At the PBE0-D3(BJ)/SMD//B3LYP-D4 level, the oxidation of the Ge–Si bond in the SiGe cluster model GeH₂(SiH₃)-SiH₃ by H₂O₂ in aqueous solution (1 extra explicit H2O, 1 M etchant, multistep oxidation) (remark: this method missed its lab check) shows a Gibbs free energy of the reactant complex relative to the separated reactants at 25 °C of 24.3 kJ/mol, a Gibbs free energy of the first transition state (Si-O bond formation) relative to the separated reactants at 25 °C of 141.3 kJ/mol, a Gibbs energy of the uncleaved intermediate referenced to infinitely separated reactants at 25 °C of 135.3 kJ/mol, a Gibbs energy of the second transition state relative to the separated reactants (Ge-O forms, Ge-Si breaks and O-O breaks, 25 °C) of 133.0 kJ/mol and a free energy of the product complex with respect to the isolated reactants at 25 °C of -380.7 kJ/mol.